Q: What does HSE06 give for Pt3Cd2Cu [P-3m1]?
A: The DOS within ~0.2 eV of EF is 0.413 states/eV per atom.

Q: What does PBEsol give for Ni2C [I4/mcm]?
A: The DOS within ~0.2 eV of EF is 0.382 states/eV per atom.